Compound  Space group  System  Theory  Theoretical band gap [eV]
Zn3Hg2S2Te3(0 1 0)  Imm2  8.5 Å thick film  DFT-r2SCAN  0.89